Ti8O13 (space group R-3)
functional: DFT (HSE06)
band gap of the HSE06 run from which G0W0 starts: 1.84 eV

NiN2O2F4 (space group P-1), start: HSE06
functional: DFT (HSE06)
band gap of the HSE06 run from which G0W0 starts: 2.28 eV